{"formula": "diffusion of the B interstitial or interstitialcy along the Σ5 (210)[001] symmetric tilt grain boundary in diamond-cubic Si", "case": "charge 0", "xc": "DD-PBE0", "remark": "not checked against measurements; its electronic state is unsure; a filled level lies in the conduction band, so the defect's own charge may not be the cell's", "lowest activation energy for migration along the boundary minus that in the bulk [eV]": 0.63, "migration barrier in the easiest direction minus the bulk's, plus the segregation energy [eV]": -0.40}